Computed values

r²SCAN, against HSE06's band edges run on Ba2V2O7 (P-1), Sb on O's site finished: peak emission energy Eem of the defect = 2.73 eV, classical capture barrier = 2.51 eV
r²SCAN, against HSE06's band edges run on Ca3Si2O7 (No. 14), substitutional Al on the Si site finished: peak emission energy Eem of the defect = 2.95 eV, classical capture barrier = 1.68 eV